Calculated properties

- AgCu2 [P-3m1], (11-20) surface, 6.7 Å film: DFT-r2SCAN surface energy γ 1.26 J m⁻²
- MoRu4Al3 intermetallic [I4/mmm], (100) face, 8.5-Å-thick slab: DFT-PBEsol surface energy γ 2.67 J m⁻²
- Ba2SrAg intermetallic [Pnma], (100) face, 12.7-Å-thick slab: mBEEF (remark: doubtful: it includes the strain energy of another functional's geometry) surface energy γ 0.41 J m⁻²
- Fe2CoNi2 intermetallic [R-3m], (10-11) face, 6.4-Å-thick slab: r2SCAN+rVV10 (remark: doubtful: it includes the strain energy of another functional's geometry) surface energy γ 2.75 J m⁻²
- CoPtCu2 [I4/mmm], (100) surface, 7.3 Å film: DFT-r2SCAN surface energy γ 1.76 J m⁻²
- FeRh2Sn [I4/mmm], (100) surface, 4.1 Å film: DFT-PBEsol surface energy γ 1.90 J m⁻²
- Cs2InBiI6 [R-3], (10-10) surface, 7.7 Å film: DFT-r2SCAN surface energy γ 0.12 J m⁻²
- zinc tungsten nitride ZnWN2 [P6_3/mmc], (11-20) face, 7.2-Å-thick slab: DFT-r2SCAN surface energy γ 2.74 J m⁻²
- sodium iron hydride NaFeH3 [P6_3/mmc], (11-20) face, 7.5-Å-thick slab: DFT-PBEsol surface energy γ 0.43 J m⁻²
- NbRu2NiAl2 intermetallic [Amm2], (010) face, 8.4-Å-thick slab: DFT (LDA) (remark: doubtful: it includes the strain energy of another functional's geometry) surface energy γ 2.32 J m⁻²
- VW2CN2 [P-6m2], (11-20) face, 4.3-Å-thick slab: DFT-PBEsol surface energy γ 3.58 J m⁻²
- La2SbSe [R-3m], (11-20) face, 11.1-Å-thick slab: r2SCAN+SOC (remark: doubtful: it includes the strain energy of another functional's geometry) surface energy γ 0.96 J m⁻²
- TlGeSbBr6 [P312], (11-20) face, 10.7-Å-thick slab: PET-OMat-S (machine-learned potential) surface energy γ 0.10 J m⁻²
- CaBi intermetallic [P4/mmm], (110) face, 7.9-Å-thick slab: PET-MAD-S 1.6 (machine-learned potential) surface energy γ 0.52 J m⁻²
- barium strontium antimonide Ba2SrSb2 [P-3m1], (11-20) face, 8.6-Å-thick slab: DFT-PBEsol surface energy γ 0.47 J m⁻²
- RbNa4I5 [C2/m], (010) surface, 9.3 Å film: r2SCAN+D3(BJ)-ATM (remark: doubtful: it includes the strain energy of another functional's geometry) surface energy γ 0.26 J m⁻²
- CaRh2GeP [I4mm], (100) face, 6.0-Å-thick slab: DFT-r2SCAN surface energy γ 1.39 J m⁻²
- CaAu2AgAl2 intermetallic [P-3m1], (11-20) face, 8.9-Å-thick slab: TM (remark: doubtful: it includes the strain energy of another functional's geometry) surface energy γ 1.24 J m⁻²
- Pt5Ag6 intermetallic [C2/m], (001) face, 13.3-Å-thick slab: DFT-r2SCAN surface energy γ 1.32 J m⁻²
- CoS2Cl2 [C2/m], (001) surface, 13.9 Å film: DFT-r2SCAN (remark: doubtful: a missing or small moment may come from starting with too little spin, or none) surface energy γ 0.44 J m⁻²
- YCuSe2 [P3m1], (11-20) surface, 4.0 Å film: DFT-HSE06 surface energy γ 0.46 J m⁻²
- Ba5Sr2Au2 intermetallic [P-3m1], (11-20) face, 8.9-Å-thick slab: AM05 (remark: doubtful: it includes the strain energy of another functional's geometry) surface energy γ 0.54 J m⁻²
- cesium lithium cadmium telluride CsLiCdTe2 [I-4m2], (100) face, 11.5-Å-thick slab: mBEEF (remark: doubtful: it includes the strain energy of another functional's geometry) surface energy γ 0.36 J m⁻²
- Ag3CuAl2 intermetallic [P4mm], (110) face, 10.7-Å-thick slab: HSEsol (remark: doubtful: it includes the strain energy of another functional's geometry) surface energy γ 1.16 J m⁻²